Calculated properties

an N vacancy near the interface of Si3N4 on polar Al0.25Ga0.75N surfaces (5.3 Å into the amorphous Si3N4 from interface 2, the N face, (000-1), of Al0.25Ga0.75N against Si3N4, total charge +2, reaction: H in the N vacancy → the vacancy + H on a nearby anion) was studied in HISS (remark: one path at one site in one model; a route with other bond changes is lower; not checked against measurements), where its barrier for the forward reaction equals 1.85 eV. Within RPBE, a threefold-coordinated Si atom (O_3≡Si•) near the interface of SiO2 on Si(001) (model 2) (2.6 Å into the amorphous SiO2 from interface 1, total charge 0, reaction: Si-F + H2O → Si-OH + HF) (remark: one path at one site in one model; not checked against measurements) is found to have a barrier for the forward reaction of 1.91 eV, an activation energy of the reverse reaction of 0.76 eV and a ΔE = E_final − E_initial of 1.16 eV. Within HISS, a Si dangling bond (backed by three C) near the interface of SiO2 on the polar faces of 4H-SiC (model 3) (0.6 Å into the 4H-SiC from interface 1, the Si face, (0001), of 4H-SiC against SiO2, total charge 0, reaction: Si• + HCl → Si-Cl + H) (remark: one path at one site in one model; the released atom ends up bonded, not free; not checked against measurements) is found to have a barrier for the forward reaction of 0.63 eV, an activation energy of the reverse reaction of 3.30 eV and a ΔE = E_final − E_initial of -2.67 eV. Within hybrid DFT (HSE06), an ordinary Hf-O bond near the o-phase Hf0.5Zr0.5O2(100)/a-SiO2 interface (0.2 Å into the orthorhombic Hf0.5Zr0.5O2 from interface 1, total charge 0, reaction: among the atoms of Hf-O + HF, a step that breaks Zr-O, Hf-O, Hf-O, Hf-O, Si-O and F-H and forms Zr-O, Hf-O, Hf-O, Si-F and O-H) (remark: one path at one site in one model; a more direct path may be much lower; an end point may not be fully relaxed; not checked against measurements) is found to have a barrier for the forward reaction of 1.50 eV. Within HISS, the oxygen vacancy near the interface between amorphous Al2O3 and ZnO(11-20) (5.5 Å into the ZnO from interface 1, total charge 0, reaction: the O vacancy + H2 → 2 H on its cations) (remark: one path at one site in one model; not checked against measurements) is found to have a barrier for the forward reaction of 0.54 eV, an activation energy of the reverse reaction of 1.86 eV and a ΔE = E_final − E_initial of -1.32 eV. O-vacancy defect near the interface of an amorphous Al2O3 film on amorphous SiO2 (0.5 Å into the amorphous SiO2 from interface 1, total charge 0, reaction: the O vacancy + H2 → 2 H on its cations) was studied in DFT (r2SCAN) (remark: one path at one site in one model; not checked against measurements), where its barrier for the forward reaction equals 2.39 eV, its activation energy of the reverse reaction equals 2.74 eV and its ΔE = E_final − E_initial equals -0.35 eV. intact La–O bond near the amorphous La2O3/amorphous SiO2 interface (0.1 Å into the amorphous SiO2 from interface 1, total charge 0, reaction: La-O + H2O → La-OH + H-O) was studied in hybrid DFT (HSE06) (remark: one path at one site in one model; the bonds that change differ from those named; not checked against measurements), where its barrier for the forward reaction equals 2.78 eV, its activation energy of the reverse reaction equals 0.21 eV and its ΔE = E_final − E_initial equals 2.57 eV. Within r2SCAN+rVV10, an O vacancy near the interface of SiO2 on the polar faces of Al0.25Ga0.75N (3.0 Å into the amorphous SiO2 from interface 1, the metal face, (0001), of Al0.25Ga0.75N against SiO2, total charge 0, reaction: Si-Si + a free H atom → Si• + H-Si, or a bridge of H) (remark: one path at one site in one model; not checked against measurements) is found to have a barrier for the forward reaction of 0.17 eV, an activation energy of the reverse reaction of 0.83 eV and a ΔE = E_final − E_initial of -0.66 eV. Within HISS, near-interfacial V_O in Si0.75Ge0.25(001)/SiO2/HfO2 (Si0.75Ge0.25 pseudomorphic to Si) (0.7 Å into the amorphous SiO2 from interface 1, the upper (001) face of Si0.75Ge0.25 against SiO2, total charge 0, reaction: Si-Si + HF → Si-F + H-Si) (remark: one path at one site in one model; not checked against measurements) is found to have a barrier for the forward reaction of 1.35 eV. V_O near the orthorhombic Hf0.5Zr0.5O2(100)/amorphous Al2O3 interface (2.1 Å into the orthorhombic Hf0.5Zr0.5O2 from interface 1, total charge +1, reaction: H in the O vacancy → the vacancy + H on a nearby anion) was studied in hybrid DFT (HSE06) (remark: one path at one site in one model; not checked against measurements), where its barrier for the forward reaction equals 2.93 eV. Within RPBE, a dangling bond of C3≡Si• type near the Al2O3/4H-SiC(0001) interface (0.9 Å into the 4H-SiC from interface 1, the Si face, (0001), of 4H-SiC against Al2O3, total charge 0, reaction: Si-H + H′2 → Si-H′ + HH′) (remark: one path at one site in one model; the same calculation in HSE06 missed its lab check) is found to have a barrier for the forward reaction of 1.72 eV, an activation energy of the reverse reaction of 1.71 eV and a ΔE = E_final − E_initial of 0.01 eV. a regular aluminum–oxygen bond near the interface of Al2SiO5 on GaN(0001) (1.4 Å into the amorphous Al2SiO5 from interface 1, the Ga face, (0001), of GaN against Al2SiO5, total charge 0, reaction: Al-O + H2 → Al-H + H-O) was studied in DFT (r2SCAN) (remark: one path at one site in one model; the bonds that change differ from those named; not checked against measurements), where its barrier for the forward reaction equals 2.62 eV, its activation energy of the reverse reaction equals 0.58 eV and its ΔE = E_final − E_initial equals 2.04 eV.